At the r²SCAN level, a neutral Fe vacancy in FeSi (Pm-3m) shows an energy to create a vacancy of the most electropositive constituent of 0.53 eV and a vacancy-induced change in total magnetic moment of 0.00 μB.
At the r²SCAN level, a neutral tantalum monovacancy (VTa) in Ta₂N (P3̄m1) shows an energy to create a vacancy of the most electropositive constituent of 1.95 eV and a vacancy-induced change in total magnetic moment of 0.00 μB.